Formula & Space group & Functional & Result & experiment \\
\hline
CdZnO2 & P4/mmm & rev-vdW-DF2 & density 7.094 g/cm³; mean nearest-neighbour (NN) spacing 2.122 angstrom; a-axis length 3.976 angstrom; lattice constant c 3.107 angstrom; avg. NN distance at the Cd site (4 neighbors) 2.523 angstrom & - \\
fluorite-type copper dialuminide & - & PBE & density 4.029 g/cm³; mean nearest-neighbour (NN) spacing 2.506 angstrom; a-axis length 5.786 angstrom; avg. NN distance at the Cu site (8 neighbors) 2.506 angstrom & CuAl2 (θ, I4/mcm): density = 4.36 g/cm³ \\